First-principles data

Cr<sub>5</sub>S<sub>8</sub> (C2/m, monoclinic), neutral N at an interstitial site, supercell size: 26 atoms by r²SCAN (remark: not the ground state; doubtful: the cells may be in different spin or electronic states, so their differences needn't come from the stated change) => density of states within about 0.4 eV of the Fermi level 0.253 states/eV per atom, spin polarisation near the Fermi level 84.43 %
In2V2O7 (C2/m), (110) surface, 5.1 Å film by PET-OMat-S (machine-learned potential) => surface energy 0.84 J/m2
AgHgSCl (Pmma, orthorhombic) by GGA-PBEsol => energy of formation -0.35 eV/atom
MAB phase Mo<sub>2</sub>AlB<sub>2</sub> (Cmmm, orthorhombic) by SOGGA => volume 10.9 Å³/atom
Au<sub>2</sub>AgSn (P4/mmm, tetragonal), neutral Au monovacancy, 32-atom simulation cell, with respect to the elemental phases by r²SCAN => defect formation energy 0.50 eV
YWN<sub>3</sub>(100) (Ama2, orthorhombic), 3.7 Å thick by r²SCAN => surface energy 1.29 J/m2
Nb2PtAl3 (P63/mmc) by GGA-PBEsol => elastic constant C33 339.4 GPa, elastic constant C44 106.3 GPa, Poisson's ratio (Hill average) 0.247, longitudinal speed of sound in a polycrystal 6.242 km/s, transverse speed of sound in a polycrystal 3.616 km/s, elastic Debye temperature 480.3 K
YInSe<sub>2</sub> (R-3m, rhombohedral), neutral Y monovacancy, 28-atom simulation cell, with respect to the elemental phases by SevenNet-0 (machine-learned potential) => defect formation energy 4.73 eV